According to BEEF-vdW, the (001) Zr2Pd2Au surface (space group Cmcm) (9.7 Å thick film) (remark: doubtful: it includes the strain energy of another functional's geometry) has a specific surface energy of 1.45 J m⁻².

At the MS1 level, the (100) SrRuIrGa2 surface (space group I-4m2) (12.7 Å thick film) (remark: doubtful: it includes the strain energy of another functional's geometry) shows a specific surface energy of 1.47 J m⁻².

According to rMS-RPBEl, the (110) ZrTi3Nb3 surface (space group P21/m) (7.7 Å thick film) (remark: doubtful: it includes the strain energy of another functional's geometry) has a specific surface energy of 2.01 J m⁻².

According to MACE-MPA-0 (machine-learned potential), the (110) half-Heusler ScNiBi surface (10.9 Å thick film) has a specific surface energy of 1.06 J m⁻².

At the HSE06 level, the (001) Mg8AuAl2 surface (space group Immm) (21.4 Å thick film) (remark: doubtful: it includes the strain energy of another functional's geometry) shows a specific surface energy of 0.73 J m⁻².

According to PBEsol, the (110) YAgCuIn surface (space group F-43m) (9.5 Å thick film) has a specific surface energy of 1.27 J m⁻².

According to PBEsol, the (101) surface of SrGa6 (space group P4/nbm) (9.5 Å film) (remark: doubtful: the cells may differ in a second way, such as a distortion that only some of them made, so their differences needn't come from the stated change) has a specific surface energy of 0.92 J m⁻².

At the HSE06 level, the (110) manganese mononitride surface (space group I4/m) (10.5 Å thick film) (remark: doubtful: it includes the strain energy of another functional's geometry) shows a specific surface energy of 0.92 J m⁻².

At the PBEsol level, the (110) Fe2CoPt2Ni surface (space group P4mm) (3.7 Å thick film) shows a specific surface energy of 2.46 J m⁻².

According to r2SCAN, the (100) surface of Mg3Ag3Zn2 (space group Immm) (8.3 Å film) has a specific surface energy of 1.05 J m⁻².

At the PET-OMAD-S (machine-learned potential) level, the (100) surface of Sc2HfGe2 (space group P4/mbm) (14.2 Å film) shows a specific surface energy of 1.83 J m⁻².

At the PBEsol level, the (11-20) TlTaF6 surface (space group R-3m) (11.6 Å thick film) shows a specific surface energy of 0.06 J m⁻².

According to r2SCAN, the (10-10) PtAgBi2 surface (space group P-3m1) (7.7 Å thick film) has a specific surface energy of 0.59 J m⁻².

At the PBEsol level, the (110) surface of YAu8Al2 (space group C2/m) (12.1 Å film) shows a specific surface energy of 1.27 J m⁻².

According to rMS-RPBEl, the (11-20) TaNiCu surface (space group P-6m2) (4.1 Å thick film) (remark: doubtful: it includes the strain energy of another functional's geometry) has a specific surface energy of 2.25 J m⁻².

According to HSE06, the (11-20) surface of KBS2 (space group R-3c) (7.8 Å film) has a specific surface energy of 0.22 J m⁻².

According to PBEsol, the (001) Y2PtSi surface (space group P21/m) (14.6 Å thick film) has a specific surface energy of 1.34 J m⁻².

According to PBEsol, the (100) TiNiGe2 surface (space group P4/nmm) (3.7 Å thick film) has a specific surface energy of 1.42 J m⁻².

According to PBEsol, the (010) CoAl2Si2 surface (space group C2/m) (3.7 Å thick film) has a specific surface energy of 1.63 J m⁻².

According to PBEsol, the (11-20) Ni3InBi surface (space group P-6m2) (8.5 Å thick film) has a specific surface energy of 0.95 J m⁻².

At the BEEF-vdW level, the (11-20) InAl2B2As5 surface (space group R3m) (3.8 Å thick film) (remark: doubtful: it includes the strain energy of another functional's geometry) shows a specific surface energy of 0.35 J m⁻².

According to r2SCAN, the (001) CaAg3Ga3 surface (space group P21/m) (8.9 Å thick film) has a specific surface energy of 0.92 J m⁻².

At the LDA (VWN) level, the (001) V2MnPd6 surface (space group C2/m) (7.7 Å thick film) (remark: doubtful: it includes the strain energy of another functional's geometry) shows a specific surface energy of 2.39 J m⁻².

At the SevenNet-l3i5 (machine-learned potential) level, the (101) Nb3Si2 surface (space group P4/mbm) (10.8 Å thick film) shows a specific surface energy of 2.57 J m⁻².